Crystal  Space group  System  Theory  Calculated energy gap [eV]
SnNiLa2O6  P21/c, monoclinic  +0.5% isotropic strain within the (001) plane  r²SCANh  3.98